Computed values

With rev-vdW-DF2//r2SCAN+rVV10, we obtain for the etch step *RuO2F + *F → RuO2F2(g) (the Ru is an adatom, and takes F from the terrace) on Ru(0001) + 1.0 F nm⁻² (terrace) (surface unit cell of 1.01 nm²) (remark: not checked against measurements; a structure isn't fully relaxed; its electronic state is in doubt) a reaction energy to the adsorbed products, before desorption of 0.25 eV and a product desorption energy of 4.63 eV.

With rev-vdW-DF2//r2SCAN+rVV10, we obtain for the reaction Ru(EtCp)2 → C14H17Ru* + H* (by C-H scission; Ru(EtCp)2 = bis(ethylcyclopentadienyl)ruthenium) at a full inhibitor layer of ethanol (bound by EtOH → C2H5O* + ½ H2; 6.7 per nm²) on clean tungsten (110) surface (1.48 nm² surface unit cell) (remark: not checked against measurements) a reaction energy before product desorption, relative to the separated reactants of 1.45 eV.

With HSE06-D3(BJ)//r2SCAN+rVV10, we obtain for the reaction [C5H13O2Si]* + Mo(cht)(CO)3 → [C5H13O2Si]Mo(cht)(CO)2* + CO (Mo(cht)(CO)3 = tricarbonyl(cycloheptatriene)molybdenum) at a full inhibitor layer of trimethoxy(propyl)silane (bound by Si(nPr)(OMe)3 + H* → SiC5H13O2* + CH4O; 2.8 per nm²) on amorphous SiO2 with 4.1 OH per nm² (1.45 nm² cell) (remark: not checked against measurements; one patch of a glass that a learned potential made; the slab has a lower form) a reaction energy before product desorption, relative to the separated reactants of 1.16 eV and an energy of the separated products relative to the separated reactants of 1.29 eV.

With RPBE//rev-vdW-DF2, we obtain for the reaction H2O* + Cl* → HCl* + OH* on Si-terminated NiSi2(111) (remark: not checked against measurements) a Δ_rE for separately adsorbed species of 0.11 eV.

With r2SCAN+rVV10//rev-vdW-DF2, we obtain for Mo(NH)F2* dissociation to MoNF2* and H* on the Mo/N termination of β-Mo2N(001) (remark: this method puts whole depositions too far uphill) a Δ_rE for separately adsorbed species of 0.10 eV.

Calculations on the reaction H* + H* → H2(g) (recombinative desorption) at neighbouring atoms of two dimers in one row (Si-H and Si-H) on otherwise bare Ge(001)-2×1 with a single-atomic-layer Si termination (surface cell area 2.56 nm²) with rev-vdW-DF2//r2SCAN+rVV10 (remark: not checked against measurements; a bare dimer is flat rather than buckled in some state; a state with two lone dangling bonds may have a lower, spin-polarized form) yield a reaction energy including product desorption of 1.42 eV and a reaction energy to the adsorbed products, before desorption of 1.82 eV.

Calculations on the ligand transfer O* + SO2Cl2 → O-SO2Cl* + Cl*, which hands Cl to a top Hf atom (originally bonded to 6 O) on bare (-111) surface of monoclinic HfO2 (surface unit cell of 1.31 nm²) with HSE06-D3(BJ)//r2SCAN+rVV10 (remark: not checked against measurements; the ligand ends on another atom) yield a reaction energy referenced to the separated reactants of -2.82 eV and a ΔE_rxn (separated reactants → product, most favourable site found) of -3.55 eV.

Calculations on the reaction Si-O + NH3 → Si-NH2 + H-O of one molecule with one Si-O bond in OSG (SiCOH) with one methyl group per three Si atoms (modeled as Si30C10O55H30) (for one 1.63 Å Si–O bond chosen for its low-energy transition state, attacked Si coordinated by 4 O, leaving O by 2 Si, Si–O–Si angle 126°) with r2SCAN+rVV10 (remark: this method missed its lab check on reaction energies; the glass is a bond-switching model) yield a reaction energy relative to the gas-phase molecule and the pristine glass (negative = exothermic) of 0.23 eV.

Calculations on the reaction Mo((CH3)3CN)* → Mo* + (CH3)3CN* on Mo/Si-terminated tetragonal MoSi2(110) with r2SCAN+rVV10//rev-vdW-DF2 (remark: this method puts whole depositions too far uphill) yield a Δ_rE for separately adsorbed species of -0.20 eV.

With rev-vdW-DF2//r2SCAN+rVV10, we obtain for the reaction OH* + PhPO3H2 → C6H6O3P* + H2O (PhPO3H2 = phenylphosphonic acid) on amorphous Al2O3 film surface with an areal OH density of 7.2/nm² (1.11 nm² surface unit cell) (remark: not checked against measurements; one patch of a glass that a learned potential made; the slab has a lower form) a reaction energy before product desorption, relative to the separated reactants of -2.18 eV, an energy of the separated products relative to the separated reactants of -1.15 eV and a desorption energy of the gaseous by-product of 1.03 eV.

Calculations on the reaction IrH(PF3)4* → Ir(PF3)4* + H* on Al/Ir-terminated IrAl(110) with optB88-vdW//rev-vdW-DF2 (remark: this method puts whole depositions too far uphill) yield a Δ_rE for separately adsorbed species of -0.99 eV.

With rev-vdW-DF2//r2SCAN+rVV10, we obtain for the etch step (*C)3SiH + F(g) → (*C)3Si• + HF(g) (F• taking H) on 4H-SiC(0001) with a monolayer of H (one on each outermost Si atom) (0.98 nm² supercell) (remark: not checked against measurements; on the hexagonally stacked one of this polytype's two terraces) an energy of the separated products relative to the separated reactants of -2.29 eV, an energy of reaction from infinitely separated reactants to surface-bound products prior to desorption of -2.49 eV and a desorption energy of the gas-phase product of 0.20 eV.

Calculations on H transfer from adsorbed HCOOH to adsorbed acac, giving Hacac* + HCOO*, on Cu(111) (Hacac: acetylacetone (enol), acac: acetylacetonate) with r2SCAN+rVV10//rev-vdW-DF2 (remark: not checked against measurements) yield a Δ_rE for separately adsorbed species of -0.33 eV.

Calculations on the reaction O-H* + SiMe3(NMe2) → O-SiMe3* + HNMe2 (SiMe3(NMe2) = (dimethylamino)trimethylsilane) on (OH + H)/Si(100)-(2×1) (1 OH and 1 H per dimer, all OH on the same side of the row) (1.18 nm² surface unit cell) with HSE06-D3(BJ)//r2SCAN+rVV10 (remark: not checked against measurements) yield a reaction energy before product desorption, relative to the separated reactants of -1.37 eV, an energy of the separated products relative to the separated reactants of -1.03 eV and a desorption energy of the gaseous by-product of 0.34 eV.

Calculations on the reaction C2* → 2 C* on Si-terminated HfSi(210) (axes b < c < a) with rev-vdW-DF2 (remark: not checked against measurements; the surface itself rearranges) yield a Δ_rE for separately adsorbed species of 1.25 eV.

Calculations on the reaction WCl5 → WCl4* + Cl* on clean cobalt (0001) surface (0.84 nm² surface unit cell) with optB88-vdW//r2SCAN+rVV10 (remark: not checked against measurements; its electronic state is in doubt) yield an adsorbed-product state energy with respect to the isolated reactants (with annealing of the surface) of -4.18 eV.

Calculations on the reaction SiBr2I2* → SiBrI2* + Br* on Si-terminated NbSi2(10-12) with RPBE//rev-vdW-DF2 (remark: not checked against measurements) yield a Δ_rE for separately adsorbed species of -1.22 eV.

Calculations on *CH3CHC(C)O → *CH2CHC(C)O + *H over Mo(321) with rev-vdW-DF2 (remark: not checked against measurements) yield a Δ_rE for separately adsorbed species of -0.74 eV.

Calculations on Al(C2H5)Cl2(ads) → Al(C2H5)Cl(ads) + Cl(ads) on Al-terminated Al3Ti(110) with optB88-vdW//rev-vdW-DF2 (remark: this method puts whole depositions too far uphill) yield a Δ_rE for separately adsorbed species of 0.23 eV.

With PBE0-D3(BJ) on r2SCAN+rVV10 geometries, we obtain for the reaction Si-OH + HF → Si-F + H2O of one molecule with one Si-OH bond in amorphous SiO2 network averaging 1/6 OH group per Si atom (model stoichiometry Si36O75H6) (averaged over 3 representative bonds) (remark: the same calculation in r2SCAN+rVV10 missed its lab check on reaction energies; the glass is a bond-switching model) an energy of reaction (referenced to the free gas and pristine glass, with the byproduct desorbed to the gas phase, negative when favorable) of -0.25 eV.

Calculations on the reaction Si-O + HCl → Si-Cl + H-O of one molecule with one Si-O bond in organosilicate glass (SiCOH) with two methyl groups to three Si (modelled as Si27C18O45H54) (at one 1.63 Å bond picked for a low transition state, with the attacked Si bonded to 3 O and 1 C, and the leaving O to 2 Si at an angle of 140° to the bond) with r2SCAN on r2SCAN+rVV10 geometries (remark: the same calculation in r2SCAN+rVV10 missed its lab check on reaction energies; the glass is a bond-switching model) yield a reaction energy relative to the gas-phase molecule and the pristine glass (negative = exothermic) of -0.02 eV.

With RPBE//rev-vdW-DF2, we obtain for AlHF(ads) → AlH(ads) + F(ads) on CoAl(110) with mixed Al/Co termination (remark: this method puts whole depositions too far uphill) a Δ_rE for separately adsorbed species of 1.56 eV.

With rev-vdW-DF2//r2SCAN+rVV10, we obtain for the reaction Ru(tmm)(CO)3 → Ru(tmm)(CO)2* + CO* (Ru(tmm)(CO)3 = tricarbonyl(trimethylenemethane)ruthenium) at a full inhibitor layer of 3-hexyne (bound by hexyne → C6H9* + H*; 2.6 per nm²), less one molecule per cell, on bare C54 TiSi2(001) surface (1.57 nm² surface unit cell) (remark: not checked against measurements; other bonds change too; the slab has a lower form) a reaction energy before product desorption, relative to the separated reactants of -1.31 eV.

With r2SCAN+rVV10, we obtain for the reaction RuO4 → RuO3* + O* at a full inhibitor layer of benzenethiol (bound by PhSH → C6H5S* + ½ H2; 2.8 per nm²), less one molecule per cell, on bare TiN(100) (1.78 nm² cell) (remark: not checked against measurements; other bonds change too; the inhibitors move aside, over an unknown barrier) a reaction energy before product desorption, relative to the separated reactants of -7.92 eV.